Formula; Symmetry; Method; Result
O7SrV3; Pmmn; r2SCAN+U; "shear modulus μ 23 GPa; E 61 GPa"
Cu2MgSe4Si; Pmn2_1; r²SCAN; "shear modulus μ 26 GPa; E 68 GPa"
Ru3Ta; P-6m2; r²SCAN; K_0 284 GPa
orthorhombic CaVO3; Pnma; HSE06; heat of formation -2.90 eV/atom